ZrTa3Pt2Ge4 [P1, #1], P1 chemical order, 50% hetero-pairs / PBEsol / electronic density of states near the Fermi level (within about 0.4 eV) 0.428 states/eV per atom / energy per atom referenced to the Cm atomic arrangement -2.565 meV/atom
W2Ir3Ru3 [P-3m1] / r2SCAN / electronic density of states near the Fermi level (within about 0.4 eV) 0.516 states/eV per atom / Voigt–Reuss–Hill shear modulus 216.6 GPa / polycrystalline Young's modulus (Hill) 541.5 GPa / elastic stiffness constant C11 660.3 GPa / elastic stiffness constant C12 209.7 GPa / elastic stiffness constant C13 196.4 GPa
CsUCuSe3 [Cmcm], +1% biaxial strain in the (100) plane / PBEsol / electronic density of states near the Fermi level (within about 0.4 eV) 1.006 states/eV per atom / spin polarization around the Fermi energy 98.48 % / max. atomic spin moment m_s 1.893 Bohr magnetons / strain energy E_s 1.282 meV/atom / direction-averaged in-plane stress σ_ip (positive for tension) 0.751 GPa
Hf2TaTiO8 [C222, #21] / optPBE-vdW / electronic density of states near the Fermi level (within about 0.4 eV) 0.334 states/eV per atom / spin polarization around the Fermi energy 66.93 % / max. atomic spin moment m_s 0.754 Bohr magnetons
antimony selenobromide (SbSeBr) [P3m1, #156], P3m1 chemical order, 12% hetero-pairs / rSCAN / electronic density of states near the Fermi level (within about 0.4 eV) 0.386 states/eV per atom
Ni12AlP3 [P4/mmm, #123], external pressure of 6 GPa / r2SCAN / electronic density of states near the Fermi level (within about 0.4 eV) 0.706 states/eV per atom
In2Sb2B3N7 [Imm2, #44], keeping the In2Al2B3N7 lattice / optB88-vdW / electronic density of states near the Fermi level (within about 0.4 eV) 0.097 states/eV per atom
Mn2Pd12BiSb [I4/mmm, #139], ferromagnetic (101) planes stacked antiferromagnetically / PBEsol / electronic density of states near the Fermi level (within about 0.4 eV) 0.719 states/eV per atom / max. atomic spin moment m_s 3.914 Bohr magnetons / energy difference ΔE with respect to the ferromagnetically initialised state 37.36 meV per Mn atom
Ba2CoB2O6 [R-3m, #166], ε_biax = +3.6% in the (0001) plane / r²SCAN+SOC (remark: doubtful: the average over energy may be far from the value at the Fermi level itself, and can even change the other way) / electronic density of states near the Fermi level (within about 0.4 eV) 0.247 states/eV per atom
CuGeP2 [Cm, #8] / r2SCAN / electronic density of states near the Fermi level (within about 0.4 eV) 0.299 states/eV per atom / energy per atom referenced to the I-42d atomic arrangement 15.60 meV/atom
CuWS4 [P2/c, #13], external pressure of 2 GPa / HISS+SOC / electronic density of states near the Fermi level (within about 0.4 eV) 0.367 states/eV per atom
ScPdGa [Pnma] / WC+SOC / electronic density of states near the Fermi level (within about 0.4 eV) 0.543 states/eV per atom
Ga5Al3N4Sb4 [R3m, #160] / optB88-vdW / electronic density of states near the Fermi level (within about 0.4 eV) 0.258 states/eV per atom
Zr8Cu4Zn3Hg [Immm, #71], keeping the Zr8Au4Zn3Hg lattice / PBEsol / electronic density of states near the Fermi level (within about 0.4 eV) 1.007 states/eV per atom
Ti2ZrMoSe8 [C2/m, #12], +3% biaxial strain parallel to (100), zero out-of-plane strain / rVV10 / electronic density of states near the Fermi level (within about 0.4 eV) 0.442 states/eV per atom / spin polarization around the Fermi energy 36.40 % / max. atomic spin moment m_s 1.475 Bohr magnetons / strain energy E_s 13.50 meV/atom / direction-averaged in-plane stress σ_ip (positive for tension) 3.021 GPa
Mg3Cu2Pb2P4 [P-3m1] / WC / electronic density of states near the Fermi level (within about 0.4 eV) 0.168 states/eV per atom